Simulation summary

compound, space group, system, functional, remark, result
InHg2CuSe4, "Cm, No. 8", -, HSE06+D3, -, net magnetic moment μ 0.00 μB/atom
Al4La3Si6 (10-13), "P-3m1, No. 164", -, r²SCAN, -, non-dissociative H2 adsorption energy with the r2SCAN functional -0.13 eV
Bi4BaO9, "P2/c, No. 13", -, r²SCAN, -, K_0 78 GPa
BiAg3Se4, "C2/m, No. 12", -, r2SCAN+rVV10, -, cell volume per atom 22.7 Å³ per atom
ZnCu2Gd3Sb4, "I-42d, No. 122", -, r²SCAN, -, cell volume per atom 22.7 Å³ per atom
SnHfO4, "P2/c, No. 13", "element: O, face: (1 1 1)", r²SCAN, -, O vacancy formation energy E_vac at the surface 2.83 eV
Pd40CoMg8Sb7, "I4/mmm, No. 139", -, r²SCAN, -, theoretical density 9.51 g/cm^3; ΔE vs. competing phases 28 meV per atom; cohesion energy 4.03 eV/atom; DOS at E_F 0.33 per eV per atom
Fe10OF19, Amm2, -, r2SCAN+U, -, G 33 GPa; Young's modulus E 90 GPa
C4O2S4, "P21/c, No. 14", -, r2SCAN+rVV10, -, net magnetic moment μ 0.00 μB/atom
WUC2, "Pnma, No. 62", -, r²SCAN, -, theoretical density 14.58 g/cm^3; ΔE vs. competing phases -161 meV per atom; cohesion energy 7.54 eV/atom; DOS at E_F 0.56 per eV per atom
AgZn2O(BO3), P21/c, -, r²SCAN, -, theoretical density 4.71 g/cm^3; ΔE vs. competing phases 74 meV per atom; cohesion energy 4.49 eV/atom
ordered Sb2Te1.5S1.5, "Pmc21, No. 26", -, r2SCAN+rVV10, -, net magnetic moment μ 0.00 μB/atom
PdNi7Mg24O32, "Pm-3m, No. 221", -, r2SCAN+U, -, theoretical density 4.49 g/cm^3; ΔE vs. competing phases 18 meV per atom
In2ZnGeO6, "R3, No. 146", -, "an optimally tuned hybrid (PBE-based, with a spin-orbit correction)", -, calculated band gap indirectness (E_dir − E_g) from the optimally tuned hybrid 0.12 eV
Tl3Ho5 (112), "I4/mcm, No. 140", -, r²SCAN, -, work function 3.00 eV
Co4Mn3Ge, "Im-3m, No. 229", "V_Co^{0} defect, Co-rich chemical potentials", r²SCAN, -, defect formation enthalpy ΔH_f 2.09 eV
Sc2O3, R-3c, interstitial Rb, r²SCAN, "with one Sc atom pushed out of its site, with the framework broken", interstitial rubidium binding energy -6.90 eV
Al5Hf2Li, "Pbam, No. 55", -, r²SCAN, -, "ρ_ph(300 K) along the best-conducting direction (r2SCAN) 9.30 uOhm cm; ρ_max/ρ_min over crystal directions in r2SCAN 1.09; Ziman resistivity ρ_e-ph at T = 77 K (r²SCAN) 1.10 uOhm cm; phonon-limited temperature coefficient of resistivity α (r2SCAN, 300 K) 0.393 % per K; Drude relaxation time at room temperature (r2SCAN) 21.0 fs; r2SCAN plasma frequency 4.93 eV"
Sr3Ni3Ga4, R3m, (10-11) surface, RPBE, -, RPBE-calculated hydrogen adsorption energy ΔE_H* -0.47 eV; E_ads of CO (RPBE) -1.841 eV; difference in adsorption energy (H minus CO) calculated with the RPBE functional 1.37 eV
CdGeSbP, Cc, -, G₀W₀@r2SCAN (with r2SCAN's spin-orbit coupling added), -, calculated smallest direct gap from G0W0 with spin-orbit coupling 0.68 eV; smallest vertical gap minus band gap by single-shot GW including spin-orbit effects 0.00 eV
SrNi2P2O8, "P-1, No. 2", V_O^{0} defect, r2SCAN+U, -, net magnetic moment of the vacancy supercell relative to the pristine supercell 0.00 μ_B
PtCd15Hg8Se16S8, "P1, No. 1", -, r2SCAN+rVV10, -, cell volume per atom 27.1 Å³ per atom
Ag2Mg9Ba, "I41/amd, No. 141", -, r²SCAN, -, K_0 39 GPa
Zr2Co2Pb, P4/mbm, "(110) surface, slab: large", "BEEF-vdW, on RPBE's structures", -, energy of adsorption E_ad of hydrogen at the BEEF-vdW level -0.58 eV
kappa-phase Mo4Zr9O3, -, -, r²SCAN, -, elongation of the crystal's equilibrium form 1.21; flatness of the equilibrium crystal shape 1; surface area fraction of the dominant form on the equilibrium crystal shape 47 %; ⟨γ⟩_Wulff 1.93 J/m2; formation energy of a 5 nm nanoparticle -0.910 eV/atom; ECS sphericity 0.93
Ag3Mn2, "P4/m, No. 83", -, r²SCAN, -, cell volume per atom 16.8 Å³ per atom
pyrochlore scandium pyrosilicate, -, Li_i defect, "the study of a defect (r2SCAN, against HSE06's band edges)", -, "E_form (mid-gap Fermi level, growth conditions favoring the defect) 1.57 eV; interstitial formation energy at mid-gap (elemental reference) -0.06 eV"
VO(PO4) (oxovanadium(V) phosphate), "P4/nmm, No. 129", -, r²SCAN, -, theoretical density 3.27 g/cm^3; ΔE vs. competing phases 17 meV per atom; cohesion energy 5.58 eV/atom
Hg4Te2SeS, I-4, -, r2SCAN+rVV10, -, ΔE_f -0.18 eV/atom
AgGaSeS, Cc, "(010) surface, atoms: as cut", band alignment in G0W0 (on r2SCAN's bands), -, ionization energy (G0W0) 6.15 eV; electron affinity χ at the G_0W_0 level 4.23 eV
Nb2Co21B6, Fm-3m, -, r²SCAN, -, theoretical density 8.65 g/cm^3; ΔE vs. competing phases 22 meV per atom; cohesion energy 5.34 eV/atom; DOS at E_F 0.71 per eV per atom
TaRaS3, "P63/mmc, No. 194", -, r2SCAN+rVV10, -, cell volume per atom 24.1 Å³ per atom